Relaxed structures from a DFT study of the (44-83) twin boundary in WC-type TaN

They can include metastable forms and reference structures, such as a clean host or a free molecule. Learned potentials proposed many of the starting structures, and made any amorphous part.

One form of the boundary (70 N and 70 Ta atoms), relaxed in r2SCAN:
140
Lattice="5.0862 0 0 -2.5431 12.3511 0 0 0 25.0647" pbc="T T T"
N 2.278 2.25 0.078
Ta -1.112 10.059 0.281
N -0.262 5.497 0.383
Ta 3.966 0.91 0.609
N 2.282 8.714 0.782
Ta 1.438 4.125 0.909
N -0.275 11.917 1.152
Ta -1.103 7.362 1.276
N -0.266 2.78 1.419
Ta 1.435 10.587 1.672
N 2.286 6.02 1.764
Ta 1.417 1.442 2
Ta 3.991 4.643 2.236
N -0.261 9.243 2.163
N 4.803 0.091 2.575
Ta 1.455 7.884 2.664
N 2.264 3.286 2.798
N -0.229 6.542 3.102
Ta -1.1 11.135 3.061
Ta 3.922 1.998 3.338
N 2.286 9.773 3.544
Ta 1.45 5.128 3.625
N 2.313 0.682 3.826
N -0.247 3.892 4.03
Ta -1.088 8.411 4.047
Ta 1.413 11.642 4.514
N 2.325 7.059 4.554
Ta 1.311 2.396 4.844
N -0.179 10.243 4.792
Ta -1.091 5.633 4.892
N 2.366 4.347 5.458
Ta 1.418 8.918 5.455
N -0.124 7.44 5.729
N 0.305 0.401 5.839
Ta 3.802 1.671 6.293
Ta 1.354 5.952 6.313
Ta -1.316 10.775 6.444
N 0.221 2.937 6.832
N 0.302 12.214 7.108
Ta 3.702 4.499 7.41
N 2.765 9.12 7.424
Ta -0.906 7.605 7.521
Ta 1.174 1.165 7.606
N 0.227 5.762 8.027
Ta 1.132 10.3 7.982
N 2.817 2.56 8.144
N -2.268 11.677 8.489
Ta 1.112 3.887 8.677
N 0.27 8.531 8.925
Ta 3.672 0.645 9.01
N 2.761 5.134 9.277
Ta -1.444 9.8 9.331
N 0.282 1.996 9.535
Ta 1.164 6.593 9.7
N 0.259 11.151 9.87
Ta 3.644 3.341 10.06
N 2.783 7.957 10.233
Ta 1.116 0.133 10.382
N 0.261 4.719 10.567
Ta 1.112 9.276 10.728
N 2.809 1.474 10.913
Ta 3.643 6.053 11.038
N 2.807 10.622 11.24
Ta 1.11 2.818 11.43
N 0.261 7.382 11.543
Ta 1.113 11.962 11.766
N 2.808 4.167 11.944
Ta -1.444 8.748 12.071
N 0.267 0.955 12.297
Ta 1.107 5.521 12.427
N 0.265 10.101 12.61
Ta 3.655 2.292 12.813
N 2.805 6.854 12.916
Ta -1.423 11.441 13.141
N 0.262 3.637 13.315
Ta 1.105 8.226 13.441
N 2.818 0.434 13.684
Ta 3.646 4.989 13.808
N 2.809 9.571 13.951
Ta 1.108 1.764 14.204
N 0.257 6.331 14.297
Ta 1.126 10.909 14.532
N 2.804 3.108 14.696
Ta -1.448 7.708 14.768
N -2.26 12.26 15.107
Ta 1.088 4.467 15.196
N 0.279 9.065 15.33
Ta 3.643 1.216 15.594
N 2.772 5.809 15.634
Ta -1.379 10.353 15.87
N 0.257 2.578 16.076
Ta 1.093 7.223 16.157
N 0.231 11.669 16.359
Ta 3.631 3.941 16.579
N 2.79 8.459 16.562
Ta 1.13 0.709 17.047
N 0.218 5.292 17.086
N 2.722 2.108 17.324
Ta 3.634 6.718 17.424
Ta 1.232 9.955 17.377
Ta 1.125 3.433 17.988
N 0.177 8.004 17.99
N 2.667 4.911 18.261
N 2.238 11.951 18.371
Ta 1.189 6.399 18.845
Ta -1.259 10.68 18.825
Ta 3.859 1.577 18.976
N 2.322 9.414 19.365
N 2.241 0.137 19.64
Ta -1.159 7.852 19.943
N -0.221 3.231 19.957
Ta 3.449 4.746 20.054
Ta 1.37 11.187 20.139
Ta 1.411 2.051 20.515
N 2.316 6.589 20.559
N -0.274 9.791 20.677
N 4.811 0.674 21.021
Ta 1.431 8.464 21.21
N 2.273 3.82 21.457
Ta -1.129 11.706 21.543
N -0.218 7.218 21.81
Ta 3.988 2.551 21.863
N 2.261 10.355 22.067
Ta 1.379 5.758 22.233
N 2.284 1.2 22.403
Ta -1.101 9.01 22.592
N -0.239 4.394 22.766
Ta 1.428 12.218 22.914
N 2.282 7.632 23.099
Ta 1.431 3.075 23.261
N -0.266 10.877 23.445
Ta -1.099 6.298 23.571
N -0.264 1.73 23.772
Ta 1.433 9.533 23.962
N 2.282 4.969 24.075
Ta 1.43 0.389 24.299
N -0.265 8.184 24.476
Ta 3.987 3.604 24.603
N 2.277 11.396 24.829
Ta 1.436 6.83 24.959

One form of the boundary (70 N and 70 Ta atoms), relaxed in r2SCAN:
140
Lattice="5.0862 0 0 -2.5431 12.3511 0 0 0 24.8081" pbc="T T T"
Ta 1.443 8.647 0.049
N 2.276 4.074 0.202
Ta -1.104 11.854 0.331
N -0.256 7.291 0.567
Ta 3.974 2.72 0.692
N 2.287 10.522 0.863
Ta 1.44 5.958 1.104
N 2.282 1.377 1.19
Ta -1.096 9.171 1.39
N -0.273 4.594 1.566
Ta 3.983 0.024 1.709
N 2.279 7.813 1.979
Ta 1.43 3.243 2.068
N -0.246 11.053 2.211
Ta -1.115 6.501 2.462
N -0.272 1.9 2.563
Ta 1.443 9.69 2.8
N 2.274 5.126 2.969
Ta 1.436 0.545 3.077
N -0.244 8.424 3.209
Ta 3.971 3.742 3.423
N 2.285 11.566 3.586
N 2.293 2.423 3.952
Ta 1.367 7.069 4.012
N -0.189 5.539 4.074
Ta -1.114 10.209 4.075
Ta 3.95 1.047 4.474
N 2.344 9.017 4.67
Ta 1.347 4.288 4.798
N -0.267 12.117 4.932
N -0.19 2.808 5.25
Ta -1.251 6.147 5.647
Ta 1.347 10.677 5.606
Ta 1.346 1.506 5.809
N 0.231 7.508 6.12
N 4.802 0.249 6.223
N 2.869 4.505 6.515
Ta -1.394 8.977 6.582
Ta 3.802 2.547 7.13
Ta 1.162 5.771 7.061
N 0.184 10.293 7.255
N 2.809 7.165 7.475
Ta -1.432 11.633 7.534
Ta 1.104 8.483 7.948
N 2.674 0.818 8.039
N 0.268 4.021 7.955
Ta 3.676 5.252 8.363
N 2.801 9.847 8.492
Ta 1.123 2.128 8.659
N 0.253 6.638 8.884
Ta 1.081 11.207 8.949
N 2.814 3.4 9.175
Ta -1.44 7.975 9.349
N 0.258 0.191 9.408
Ta 1.108 4.759 9.748
N 0.269 9.335 9.851
Ta 3.641 1.548 9.958
N 2.81 6.115 10.238
Ta -1.439 10.677 10.34
N 0.257 2.88 10.558
Ta 1.111 7.456 10.733
N 0.262 12.02 10.825
Ta 3.648 4.225 11.082
N 2.807 8.807 11.229
Ta 1.105 1.015 11.369
N 0.257 5.591 11.619
Ta 1.108 10.155 11.717
N 2.795 2.352 11.894
Ta 3.655 6.925 12.11
N -2.287 11.497 12.22
Ta 1.1 3.704 12.453
N 0.267 8.277 12.606
Ta 3.647 0.497 12.735
N 2.8 5.06 12.971
Ta -1.431 9.631 13.096
N 0.256 1.83 13.267
Ta 1.103 6.393 13.508
N 0.261 10.974 13.595
Ta 3.639 3.18 13.794
N 2.816 7.757 13.97
Ta -1.44 12.327 14.113
N 0.264 4.538 14.383
Ta 1.114 9.108 14.472
N 2.789 1.298 14.615
Ta 3.658 5.85 14.866
N 2.815 10.451 14.967
Ta 1.1 2.661 15.204
N 0.269 7.225 15.373
Ta 1.107 11.806 15.481
N 2.787 3.927 15.614
Ta -1.428 8.609 15.827
N 0.258 0.785 15.99
Ta 1.176 5.282 16.416
N 0.25 9.928 16.356
Ta 3.657 2.142 16.479
N 2.732 6.812 16.478
Ta -1.407 11.304 16.878
N 0.199 3.334 17.074
Ta 1.196 8.063 17.202
N 2.81 0.234 17.336
N 2.734 9.543 17.654
Ta 1.196 1.674 18.01
Ta 3.794 6.204 18.052
Ta 1.197 10.845 18.213
N 2.312 4.843 18.524
N -2.259 12.102 18.627
N -0.326 7.846 18.919
Ta 3.937 3.374 18.986
Ta 1.381 6.58 19.465
Ta -1.259 9.804 19.534
N 2.359 2.058 19.659
Ta 3.975 0.718 19.938
N -0.266 5.186 19.879
Ta 1.439 3.868 20.352
N 2.275 8.33 20.359
N -0.131 11.533 20.443
Ta -1.133 7.099 20.767
N -0.258 2.504 20.896
Ta 1.42 10.223 21.063
N 2.29 5.713 21.289
Ta 1.462 1.144 21.353
N -0.271 8.951 21.579
Ta 3.983 4.376 21.753
N 2.285 12.16 21.812
Ta 1.435 7.592 22.152
N 2.274 3.016 22.255
Ta -1.098 10.803 22.362
N -0.267 6.236 22.642
Ta 3.982 1.674 22.744
N 2.286 9.471 22.962
Ta 1.432 4.895 23.137
N 2.281 0.331 23.229
Ta -1.105 8.126 23.486
N -0.263 3.544 23.633
Ta 1.438 11.337 23.773
N 2.286 6.76 24.023
Ta 1.435 2.197 24.121
N -0.252 9.999 24.298
Ta -1.112 5.426 24.514
N 4.83 0.854 24.624

One form of the boundary (70 N and 70 Ta atoms), relaxed in r2SCAN:
140
Lattice="5.0862 0 0 -2.5431 12.3511 0 0 0 25.2042" pbc="T T T"
Ta -1.05 9.969 0.128
N -0.203 5.404 0.244
Ta 4.03 0.827 0.456
N 2.345 8.616 0.629
Ta 1.494 4.037 0.771
N -0.211 11.832 0.982
Ta -1.047 7.27 1.129
N -0.205 2.693 1.284
Ta 1.491 10.496 1.513
N 2.344 5.923 1.618
Ta 1.493 1.352 1.842
N -0.207 9.144 2.006
Ta 4.048 4.556 2.103
N 4.877 0.005 2.382
Ta 1.501 7.787 2.505
N 2.327 3.202 2.68
Ta -1.05 11.039 2.9
N -0.183 6.449 2.956
Ta 4.006 1.89 3.215
N 2.33 9.676 3.395
Ta 1.513 5.063 3.504
N 2.358 0.58 3.676
N -0.191 3.812 3.901
Ta -1.05 8.321 3.913
Ta 1.452 11.563 4.287
N 2.364 6.934 4.363
Ta 1.358 2.412 4.627
N -0.181 10.166 4.655
Ta -1.042 5.55 4.769
N -0.18 1.001 5.056
Ta 1.451 8.761 5.281
N 2.455 4.279 5.4
N -0.093 7.368 5.55
N 2.023 10.602 6.034
Ta 3.555 1.888 6.246
Ta 1.413 5.981 6.232
Ta -1.152 10.684 6.389
N 0.096 3.117 6.813
N 2.683 0.04 7.003
Ta -1.008 7.758 7.248
Ta 3.662 4.615 7.379
Ta 1.018 1.289 7.531
N 0.198 5.897 7.897
Ta 1.163 10.314 7.89
N 2.696 2.659 8.123
N -2.303 11.794 8.42
Ta 1.037 3.991 8.616
N 0.203 8.597 8.827
Ta 3.596 0.73 8.907
N 2.684 5.247 9.216
Ta -1.447 9.88 9.267
N 0.202 2.083 9.46
Ta 1.096 6.709 9.59
N 0.228 11.222 9.772
Ta 3.565 3.434 9.999
N 2.725 8.037 10.173
Ta 1.055 0.218 10.293
N 0.193 4.824 10.488
Ta 1.065 9.357 10.641
N 2.744 1.56 10.829
Ta 3.572 6.149 10.963
N 2.753 10.711 11.164
Ta 1.041 2.908 11.352
N 0.204 7.473 11.466
Ta 1.055 12.049 11.679
N 2.742 4.266 11.867
Ta -1.498 8.835 12.002
N 0.204 1.043 12.208
Ta 1.044 5.617 12.347
N 0.21 10.188 12.531
Ta 3.593 2.382 12.73
N 2.746 6.947 12.846
Ta -1.487 11.524 13.058
N 0.198 3.735 13.231
Ta 1.049 8.315 13.373
N 2.754 0.519 13.584
Ta 3.59 5.081 13.731
N 2.748 9.658 13.886
Ta 1.052 1.856 14.115
N 0.199 6.428 14.22
Ta 1.05 11 14.444
N 2.751 3.207 14.608
Ta -1.505 7.795 14.705
N -2.333 12.346 14.984
Ta 1.042 4.564 15.108
N 0.216 9.149 15.282
Ta 3.593 1.312 15.502
N 2.726 5.902 15.558
Ta -1.463 10.462 15.817
N 0.213 2.675 15.998
Ta 1.03 7.288 16.106
N 0.186 11.772 16.278
Ta 3.593 4.03 16.515
N 2.734 8.539 16.503
Ta 1.091 0.788 16.889
N 0.179 5.417 16.965
Ta 1.185 9.939 17.229
N 2.724 2.185 17.257
Ta 3.585 6.801 17.371
N 2.723 11.35 17.658
Ta 1.092 3.591 17.883
N 0.088 8.072 18.002
N 2.636 4.983 18.152
N 0.52 1.749 18.636
Ta 1.13 6.37 18.834
Ta -1.012 10.464 18.848
Ta 3.695 1.667 18.991
N 2.447 9.234 19.415
N -0.14 12.311 19.606
Ta 3.551 4.593 19.85
Ta -1.119 7.736 19.981
Ta 1.525 11.062 20.133
Ta 1.38 2.037 20.492
N 2.346 6.454 20.499
N -0.153 9.692 20.725
N 4.846 0.557 21.022
Ta 1.506 8.361 21.218
N 2.34 3.754 21.429
Ta -1.053 11.621 21.509
N -0.141 7.104 21.818
Ta 3.991 2.471 21.869
N 2.341 10.268 22.062
Ta 1.447 5.642 22.192
N 2.315 1.129 22.374
Ta -1.021 8.917 22.601
N -0.182 4.314 22.776
Ta 1.488 12.133 22.895
N 2.35 7.527 23.09
Ta 1.479 2.994 23.243
N -0.201 10.791 23.431
Ta -1.028 6.202 23.565
N -0.21 1.64 23.766
Ta 1.502 9.443 23.954
N 2.339 4.878 24.068
Ta 1.488 0.302 24.281
N -0.199 8.085 24.469
Ta 4.041 3.517 24.604
N 2.339 11.309 24.81
Ta 1.499 6.734 24.949
N 2.333 2.163 25.133

The cleaved cell (70 N and 70 Ta atoms, net moment 0.2 μB), relaxed in r2SCAN:
140
Lattice="5.0862 0 0 -2.5431 12.3511 0 0 0 38.2042" pbc="T T F"
N 1.09 6.978 6.792
N 2.775 3.808 6.903
N 2.181 10.186 7.117
Ta 1.264 5.031 7.314
Ta 2.436 8.298 7.393
Ta 3.56 2.026 7.59
Ta -1.395 11.081 7.943
N 2.655 0.242 8.189
N 0.122 3.308 8.156
Ta -0.08 7.676 8.346
Ta 3.557 4.645 8.691
Ta 0.97 1.418 8.878
N 0.191 5.797 9.093
Ta 1.038 10.344 9.061
N 2.75 2.698 9.432
N -2.34 11.798 9.646
Ta 1.02 4.014 9.987
N 0.221 8.648 10.12
Ta 3.56 0.779 10.201
N 2.681 5.276 10.537
Ta -1.516 9.824 10.504
N 0.171 2.112 10.796
Ta 1.101 6.731 10.879
N 0.182 11.248 11.043
Ta 3.555 3.46 11.338
N 2.684 8.055 11.496
Ta 1.024 0.222 11.59
N 0.169 4.85 11.814
Ta 1.033 9.391 11.923
N 2.713 1.575 12.132
Ta 3.564 6.182 12.273
N 2.721 10.726 12.434
Ta 1.02 2.924 12.679
N 0.184 7.502 12.759
Ta 1.023 12.067 12.968
N 2.717 4.287 13.187
Ta -1.529 8.863 13.296
N 0.178 1.055 13.507
Ta 1.024 5.644 13.66
N 0.179 10.208 13.818
Ta 3.57 2.4 14.044
N 2.722 6.977 14.151
Ta -1.513 11.545 14.351
N 0.177 3.758 14.545
Ta 1.024 8.343 14.667
N 2.728 0.539 14.882
Ta 3.568 5.107 15.039
N 2.723 9.683 15.178
Ta 1.029 1.875 15.425
N 0.176 6.454 15.525
Ta 1.025 11.024 15.736
N 2.728 3.229 15.917
Ta -1.53 7.821 16.006
N 0.187 0.016 16.282
Ta 1.02 4.588 16.416
N 0.191 9.174 16.577
Ta 3.571 1.333 16.806
N 2.703 5.93 16.864
Ta -1.487 10.487 17.115
N 0.191 2.698 17.304
Ta 1.003 7.315 17.407
N 0.167 11.794 17.57
Ta 3.57 4.054 17.823
N 2.708 8.567 17.8
Ta 1.069 0.81 18.195
N 0.155 5.445 18.27
Ta 1.157 9.972 18.516
N 2.701 2.207 18.563
Ta 3.56 6.831 18.672
N 2.7 11.369 18.963
Ta 1.069 3.616 19.19
N 0.061 8.102 19.303
N 2.612 5.01 19.46
N 0.497 1.773 19.941
Ta 1.099 6.398 20.139
Ta -1.036 10.465 20.145
Ta 3.672 1.686 20.295
N 2.427 9.237 20.719
N -0.162 12.326 20.898
Ta 3.528 4.619 21.154
Ta -1.132 7.758 21.29
Ta 1.502 11.074 21.426
Ta 1.36 2.058 21.796
N 2.336 6.471 21.805
N -0.176 9.701 22.025
N 4.824 0.575 22.316
Ta 1.485 8.37 22.519
N 2.322 3.777 22.741
Ta -1.076 11.634 22.8
N -0.168 7.116 23.135
Ta 3.97 2.494 23.173
N 2.321 10.278 23.358
Ta 1.438 5.664 23.512
N 2.293 1.148 23.668
Ta -1.043 8.927 23.905
N -0.2 4.332 24.099
Ta 1.467 12.146 24.18
N 2.328 7.54 24.413
Ta 1.46 3.016 24.549
N -0.222 10.802 24.718
Ta -1.049 6.218 24.889
N -0.229 1.66 25.06
Ta 1.483 9.449 25.252
N 2.323 4.895 25.402
Ta 1.467 0.313 25.559
N -0.214 8.091 25.791
Ta 4.027 3.537 25.919
N 2.319 11.32 26.086
Ta 1.484 6.752 26.287
N 2.314 2.186 26.425
Ta -1.071 9.973 26.614
N -0.218 5.417 26.799
Ta 4.006 0.838 26.931
N 2.328 8.625 27.156
Ta 1.482 4.057 27.296
N -0.235 11.852 27.445
Ta -1.054 7.286 27.677
N -0.231 2.706 27.799
Ta 1.477 10.507 27.981
N 2.325 5.928 28.16
Ta 1.463 1.37 28.299
N -0.22 9.159 28.518
Ta 4.043 4.567 28.664
N 4.831 0.024 28.805
Ta 1.512 7.817 29.1
N 2.327 3.234 29.191
Ta -1.07 11.034 29.351
N -0.198 6.47 29.593
Ta 3.98 1.865 29.698
N 2.351 9.786 29.844
Ta 1.52 5.085 30.044
N 2.337 0.582 30.11
Ta -1.063 8.36 30.432
N -0.108 3.775 30.555
Ta 1.298 11.413 30.723
N 2.487 6.921 30.803
Ta 1.2 2.123 31.037
N -0.256 10.26 31.104
Ta 3.901 5.554 31.277
N 4.843 0.909 31.412

The cleaved cell (70 N and 70 Ta atoms, net moment 3.1 μB), relaxed in r2SCAN with forces of up to 0.25 eV/Å left:
140
Lattice="5.0862 0 0 -2.5431 12.3511 0 0 0 38.2042" pbc="T T F"
Ta 3.768 1.637 6.511
N 0.118 3.027 7.02
N 2.835 0.011 7.247
Ta 3.71 4.423 7.415
Ta 1.041 1.2 7.753
N 0.085 5.789 7.957
Ta 1.066 10.45 8.099
N 2.771 2.606 8.218
Ta -1.398 7.17 8.394
Ta 1.059 3.967 8.68
N -2.38 11.81 8.68
N 0.123 8.678 8.842
Ta 3.597 0.76 9.139
N 2.742 5.344 9.199
Ta -1.541 9.931 9.396
N 0.234 2.096 9.617
Ta 1.051 6.698 9.654
N 0.209 11.237 9.917
Ta 3.6 3.458 10.11
N 2.736 8.044 10.213
Ta 1.04 0.229 10.49
N 0.223 4.817 10.597
Ta 1.028 9.379 10.753
N 2.753 1.598 10.997
Ta 3.595 6.165 11.086
N 2.74 10.713 11.315
Ta 1.061 2.937 11.478
N 0.205 7.502 11.593
Ta 1.047 12.059 11.854
N 2.751 4.287 11.974
Ta -1.502 8.852 12.128
N 0.204 1.067 12.364
Ta 1.052 5.638 12.465
N 0.198 10.194 12.663
Ta 3.6 2.408 12.869
N 2.742 6.974 12.963
Ta -1.492 11.537 13.21
N 0.205 3.76 13.355
Ta 1.044 8.333 13.493
N 2.754 0.542 13.732
Ta 3.593 5.106 13.855
N 2.742 9.672 14.015
Ta 1.056 1.88 14.254
N 0.201 6.449 14.341
Ta 1.048 11.015 14.588
N 2.756 3.231 14.74
Ta -1.506 7.815 14.832
N 0.213 0.015 15.124
Ta 1.049 4.589 15.231
N 0.214 9.166 15.41
Ta 3.598 1.335 15.638
N 2.731 5.926 15.686
Ta -1.463 10.478 15.958
N 0.218 2.7 16.13
Ta 1.031 7.309 16.232
N 0.189 11.791 16.416
Ta 3.598 4.055 16.645
N 2.735 8.558 16.631
Ta 1.094 0.81 17.025
N 0.184 5.44 17.092
N 2.726 2.21 17.391
Ta 1.184 9.961 17.362
Ta 3.588 6.824 17.498
N 2.723 11.374 17.797
Ta 1.096 3.616 18.013
N 0.093 8.092 18.125
N 2.641 5.007 18.285
N 0.523 1.775 18.769
Ta 1.126 6.393 18.964
Ta -1.009 10.485 18.982
Ta 3.698 1.69 19.123
N 2.452 9.251 19.543
N -0.137 12.334 19.738
Ta 3.556 4.614 19.981
Ta -1.108 7.763 20.11
Ta 1.529 11.082 20.264
Ta 1.386 2.054 20.623
N 2.362 6.477 20.625
N -0.151 9.71 20.856
N 4.85 0.575 21.155
Ta 1.51 8.377 21.343
N 2.346 3.771 21.562
Ta -1.051 11.64 21.642
N -0.146 7.124 21.949
Ta 3.995 2.488 22
N 2.346 10.284 22.194
Ta 1.454 5.659 22.321
N 2.319 1.144 22.508
Ta -1.019 8.935 22.733
N -0.18 4.326 22.907
Ta 1.494 12.149 23.026
N 2.349 7.55 23.221
Ta 1.483 3.009 23.372
N -0.195 10.807 23.565
Ta -1.032 6.215 23.69
N -0.202 1.654 23.898
Ta 1.506 9.461 24.086
N 2.339 4.891 24.203
Ta 1.495 0.317 24.414
N -0.195 8.105 24.598
Ta 4.047 3.531 24.735
N 2.348 11.325 24.949
Ta 1.499 6.748 25.072
N 2.341 2.176 25.265
Ta -1.041 9.989 25.472
N -0.2 5.408 25.585
Ta 4.034 0.84 25.784
N 2.35 8.635 25.957
Ta 1.502 4.051 26.099
N -0.202 11.849 26.338
Ta -1.048 7.272 26.448
N -0.2 2.71 26.619
N 2.343 5.928 26.948
Ta 1.501 10.519 26.864
Ta 1.502 1.376 27.173
N -0.204 9.165 27.337
Ta 4.05 4.57 27.458
N 4.882 0.026 27.718
Ta 1.497 7.783 27.801
N 2.351 3.236 28.008
N -0.212 6.426 28.331
Ta -1.027 11.059 28.281
Ta 4.039 1.907 28.526
N 2.335 9.692 28.693
Ta 1.504 5.083 28.818
N 2.379 0.661 29.041
Ta -1.041 8.279 29.181
N -0.156 3.787 29.271
N 2.324 6.938 29.705
Ta 1.547 11.631 29.713
Ta 1.307 2.341 29.919
N -0.196 10.085 30.077
Ta -1.03 5.552 30.223
N -0.204 1.16 30.289
Ta 1.487 8.79 30.497
N 2.25 4.37 30.728
N -0.133 7.522 31.024
Ta 1.395 6.007 31.45
N 2.307 10.574 31.376
Ta -1.276 9.486 31.694
